Calculated properties

According to SevenNet-l3i5 (machine-learned potential), ordered W0.5Mo0.5O3 (Pmm2, No. 25) (remark: without LO-TO splitting) has an ω_max(Γ) of 925 cm-1.